DFT results

## tetragonal GaNaSe4Zn2 in I-42m
HSE06 results
computed smallest direct gap: 2.43 eV